Computed values

Q: What does Boltzmann equation in r²SCAN give for GaAgGe₂Se₆ (space group Cc)?
A: The r2SCAN BTE mode-averaged phonon linewidth normalized by frequency at 300 K is 19.44 %.

Q: What does Boltzmann equation in r²SCAN give for InSc₂O (space group P6₃/mmc) (temperature: 300)?
A: The r2SCAN BTE mode-averaged phonon linewidth normalized by frequency at 300 K is 0.73 % and the fractional contribution of intermode tunnelling to κph at T = 300 K from the phonon Boltzmann equation in r2SCAN is 0.59 %.

Q: What does Boltzmann equation in r²SCAN+rVV10 give for InBr2 (space group Pnna)?
A: The r2SCAN BTE mode-averaged phonon linewidth normalized by frequency at 300 K is 14.71 %.

Q: What does Boltzmann equation in r²SCAN give for Ag₃Te₂ (space group P4̄2₁m)?
A: The r2SCAN BTE mode-averaged phonon linewidth normalized by frequency at 300 K is 9.80 %.

Task: estimate the Boltzmann equation in r²SCAN result for CuMnGaSe3 (space group Cc) (temperature: 300).
Answer: r2SCAN BTE mode-averaged phonon linewidth normalized by frequency at 300 K 2.30 % and fractional contribution of intermode tunnelling to κph at T = 300 K from the phonon Boltzmann equation in r2SCAN 4.00 %

Q: What does Boltzmann equation in r²SCAN give for AlZn₂O₂N (space group Cmc2₁) (temperature: 300)?
A: The r2SCAN BTE mode-averaged phonon linewidth normalized by frequency at 300 K is 0.85 % and the fractional contribution of intermode tunnelling to κph at T = 300 K from the phonon Boltzmann equation in r2SCAN is 0.95 %.

Q: What does Boltzmann equation in r²SCAN give for Ag₂SrGeS₄ (space group I222)?
A: The r2SCAN BTE mode-averaged phonon linewidth normalized by frequency at 300 K is 9.40 %.

Task: estimate the Boltzmann equation in r²SCAN+rVV10 result for ZnCa₄Se₅ (space group R3m).
Answer: r2SCAN BTE mode-averaged phonon linewidth normalized by frequency at 300 K 9.64 %

Task: estimate the Boltzmann equation in r²SCAN+D4 result for As2Te2Se (space group R-3m).
Answer: r2SCAN BTE mode-averaged phonon linewidth normalized by frequency at 300 K 15.70 %

Q: What does Boltzmann equation in r²SCAN give for Zn₂PBr (space group I4̄2d)?
A: The r2SCAN BTE mode-averaged phonon linewidth normalized by frequency at 300 K is 8.49 %.

Task: estimate the Boltzmann equation in r²SCAN+rVV10 result for AgCsCl₄ (space group C2/c).
Answer: r2SCAN BTE mode-averaged phonon linewidth normalized by frequency at 300 K 8.20 %

Task: estimate the Boltzmann equation in r²SCAN result for ZnAg₂SiO₄ (space group Pc).
Answer: r2SCAN BTE mode-averaged phonon linewidth normalized by frequency at 300 K 8.47 %

Task: estimate the Boltzmann equation in r²SCAN result for CdAg₂SiSe₄ (space group I4̄2m).
Answer: r2SCAN BTE mode-averaged phonon linewidth normalized by frequency at 300 K 8.00 %

Q: What does Boltzmann equation in r²SCAN+rVV10 give for Ag₄TeSe₅ (space group Pm) (temperature: 300)?
A: The r2SCAN BTE mode-averaged phonon linewidth normalized by frequency at 300 K is 24.81 %.

Q: What does Boltzmann equation in r²SCAN give for Tl₃VS₄ (thallium vanadium sulfide) (space group I4̄3m)?
A: The r2SCAN BTE mode-averaged phonon linewidth normalized by frequency at 300 K is 14.90 %.

Q: What does Boltzmann equation in r²SCAN+rVV10 give for SnBi₂S₄ (space group R3̄m)?
A: The r2SCAN BTE mode-averaged phonon linewidth normalized by frequency at 300 K is 13.09 %.